Computed values

## MgCdHg3Te5 (R3m)
PET-OMat-S (machine-learned potential) results
C44: 11.78 GPa
Voigt-Reuss-Hill Poisson ratio ν_VRH: 0.318
polycrystalline longitudinal sound velocity: 2.848 km/s
v_t (polycrystal): 1.472 km/s
Θ_D (elastic): 148.1 K

## Zn2OS (I-42d)
MACE-MPA-0+D3(BJ) (machine-learned potential) results
C44: 52.34 GPa
highest zone-center phonon frequency of the computed cell: 424.9 1/cm
Voigt-Reuss-Hill Poisson ratio ν_VRH: 0.346
polycrystalline longitudinal sound velocity: 5.309 km/s
v_t (polycrystal): 2.579 km/s
Θ_D (elastic): 347.7 K

## Sc3Ru2Pt (P4/mmm)
SevenNet-0 (machine-learned potential) results
C44: 28.40 GPa
Voigt-Reuss-Hill Poisson ratio ν_VRH: 0.403
polycrystalline longitudinal sound velocity: 4.796 km/s
v_t (polycrystal): 1.930 km/s
Θ_D (elastic): 253.0 K

## SrLaAg2Ga2 (P-3m1)
SevenNet-l3i5 (machine-learned potential) results
C44: 15.52 GPa
Voigt-Reuss-Hill Poisson ratio ν_VRH: 0.322
polycrystalline longitudinal sound velocity: 3.296 km/s
v_t (polycrystal): 1.688 km/s
Θ_D (elastic): 190.9 K

## GaIn4N5 (I4/m)
SevenNet-l3i5 (machine-learned potential) results
C44: 99.58 GPa
Voigt-Reuss-Hill Poisson ratio ν_VRH: 0.276
polycrystalline longitudinal sound velocity: 6.004 km/s
v_t (polycrystal): 3.342 km/s
Θ_D (elastic): 478.5 K

## LiCu2Si (Fm-3m), at 20 GPa
PBEsol results
C44: 154.4 GPa
Voigt-Reuss-Hill Poisson ratio ν_VRH: 0.310
polycrystalline longitudinal sound velocity: 6.976 km/s
v_t (polycrystal): 3.662 km/s
Θ_D (elastic): 563.5 K

## Cd2Zn4Se3Te3 (P3m1)
PBEsol results
C44: 17.80 GPa
Voigt-Reuss-Hill Poisson ratio ν_VRH: 0.326
polycrystalline longitudinal sound velocity: 3.725 km/s
v_t (polycrystal): 1.891 km/s
Θ_D (elastic): 210.4 K

## Ag4CaBi2 (R-3m)
PET-OMat-S (machine-learned potential) results
C44: 7.52 GPa
Voigt-Reuss-Hill Poisson ratio ν_VRH: 0.415
polycrystalline longitudinal sound velocity: 2.681 km/s
v_t (polycrystal): 1.021 km/s
Θ_D (elastic): 120.0 K